DFT results

At the r²SCAN level, tetragonal AsBaCuF in P4/nmm shows a mean Bader basin volume (Ba) of 24.6 Å³, a mean Bader basin volume (Cu) of 14.3 Å³, a mean Bader basin volume (As) of 27.8 Å³ and a mean Bader basin volume (F) of 15.0 Å³.
According to r²SCAN, monoclinic F$_7$ScSr$_2$ in P2$_1$/c has a mean Bader basin volume (Sr) of 15.8 Å³, a mean Bader basin volume (Sc) of 8.1 Å³ and a mean Bader basin volume (F) of 13.8 Å³.